Calculations on the (100) facet of Nb2Ru5Ta (Pbam, No. 55) (8.1 Å thin film) with HSE yield a work function of 4.1 eV.
Calculations on substitutional Sc on the Ba site in tetragonal barium tungsten oxide (1 of 8 replaced) with r2SCAN+rVV10 yield a computed largest gap near EF of 4.032 eV and a computed ε(lowest unoccupied) − ε(highest occupied) of 0.339 eV.
With rev-vdW-DF2, we obtain for boron monoselenide (BSe) (R-3m, No. 166) an average volume per atom of 16 Å³ per atom.
Calculations on substitutional Cl on the Br site in BrEuI (Pnma, No. 62) (1 of 8 replaced) with GGA-PBEsol yield a length of lattice vector a of 8.215 Å, a unit-cell parameter b of 4.658 Å, a lattice parameter c of 9.531 Å, a mean distance between the dopant and its 4 nearest neighbours of 3.008 Å and a per-atom volume change ΔV/V0 of -0.889 %.
With GGA-PBEsol, we obtain for substitutional Si on the As site in AsIn2Sb (P4/nmm, No. 129) (1 of 8 replaced) a density of electronic states g(E) within roughly 0.4 eV on either side of the Fermi level of 0.388 states/eV per atom.
With rVV10, we obtain for substitutional Ta on the W site (site 1 of 3) in NbSe6Te2W3 (Pm, No. 6) (1 of 6 replaced) a density of electronic states g(E) within roughly 0.4 eV on either side of the Fermi level of 0.488 states/eV per atom.
With HSE, we obtain for HfNbZn2 (P4/mmm, No. 123) a density of electronic states g(E) within roughly 0.4 eV on either side of the Fermi level of 0.425 states/eV per atom.
Calculations on neutral antisite N on the C sublattice (next to 6 Nb) in C2N5Nb6W (P1, No. 1) (periodic cell with 28 atoms) with GGA-PBEsol yield a density of electronic states g(E) within roughly 0.4 eV on either side of the Fermi level of 0.248 states/eV per atom.
Calculations on the (10-10) facet of Cu4InMn (P6_3mc, No. 186) (12.7 Å thin film) with HSE yield a density of electronic states g(E) within roughly 0.2 eV on either side of the Fermi level of 0.276 states/eV per atom and a degree of spin polarisation around EF of -1.88 %.
With GGA-PBEsol, we obtain for CaLaZn (I4mm, No. 107) a formation enthalpy of -0.2 eV atom⁻¹.
Calculations on Ca2MgRh2 (P4/mbm, No. 127) with r²SCAN yield a density of electronic states g(E) within roughly 0.2 eV on either side of the Fermi level of 0.329 states/eV per atom.
With BEEF-vdW, we obtain for the (100) facet of Ca2Zn3 (Immm, No. 71) (8.8 Å thin film) a work function of 3.3 eV.
Calculations on Ga3InP3Sb (Pm, No. 6) with r²SCAN yield a compression modulus of 70 GPa.
Calculations on the (110) facet of AgCu5Ni2 (Pmm2, No. 25) (6.2 Å thin film) with GGA-PBEsol yield a surface energy σ of 1.6 J/m^2.
Calculations on MoSiZr (Pnma, No. 62) with optB88-vdW yield a computed band-gap energy of 0.0 eV.
Calculations on a neutral W-on-Ge antisite in WRuGe2 (Fm-3m) (32-atom cell) with r2SCAN+SOC yield a density of electronic states g(E) within roughly 0.4 eV on either side of the Fermi level of 0.907 states/eV per atom.
Calculations on NbV3Cr2Co2 (I4mm) with PET-OMat-S (machine-learned potential) yield a shear sound speed (polycrystalline) of 2.763 km/s and an elastic-constant Debye temperature TD of 395.9 K.
Calculations on the (100) facet of Au2SrZn2 (P4/nmm, No. 129) (4.5 Å thin film) with GGA-PBEsol yield a work function of 3.7 eV.
Calculations on Ba2Se3 (P-1, No. 2) with HISS yield a computed minimum direct band gap of 2.572 eV.
Calculations on HgMgSeTe (Pm, No. 6) with PET-OMAD-S (machine-learned potential) yield an average volume per atom of 31 Å³ per atom.
Calculations on the (010) facet of PbSn2Te3 (Immm, No. 71) (12.7 Å thin film) with HSE yield a computed band-gap energy of 1.0 eV.
Calculations on HgIn4Te3 (P2/c, No. 13) with GGA-PBEsol yield a formation enthalpy of -0.2 eV atom⁻¹.
Calculations on the (001) surface of Pd3PtGe2 (C2/c) (5.7 Å film) with GGA-PBEsol yield a computed band-gap energy of 0.0 eV.
With HSE, we obtain for the (110) facet of Al4NiSc (P2_1/m, No. 11) (11.4 Å thin film) (remark: doubtful: it includes the strain energy of another functional's geometry) a surface energy σ of 1.7 J/m^2.